{"compound": "MgTi2B6(0001) slab", "space_group": "P6/mmm", "method": "the study of adsorption in BEEF-vdW (on RPBE's structures)", "BEEF-vdW uncertainty in the adsorption energy of OH [eV]": 0.28, "standard deviation of the chlorine adsorption energy over the BEEF-vdW ensemble [eV]": 0.22, "σ_BEEF-vdW(ΔE_ads(Cl) − ΔE_ads(OH)) [eV]": 0.11}